aqueous [MoO4]²⁻, tetrahedral, singlet; B3LYP-D4/C-PCM with no outer waters; length of the terminal Mo–oxo bond: 1.773 angstrom